- alpha-cristobalite SiO2 in P41212: r2SCAN meta-GGA theoretical E$_{g}$ 6.21 eV [expt.: SiO2 (quartz, P3121): band gap = 9.0 eV (approximate)]
- wurtzite InN in P63mc, (10-10) surface, 6.2 Å film: DFT (PBE) theoretical E$_{g}$ 0.64 eV [expt.: bulk InN (P63mc): band gap = 0.7 eV (300 K, direct)]
- SrPbTe$_{2}$ in R-3m, #166, (11-20) facet, 7.1 Å slab: DFT (PBE) theoretical E$_{g}$ 0.59 eV
- Ga2AlP3 in Cc: PBEsol+D3 theoretical E$_{g}$ 1.50 eV